Computed values

Task: estimate the r2SCAN+rVV10 result for C17H16BrNO3S (P-1).
Answer: atomic volume 9.8 Å³ per atom

Q: What does r2SCAN give for Lu5NiPb3 (P63/mcm)?
A: The atomic volume is 25.0 Å³ per atom.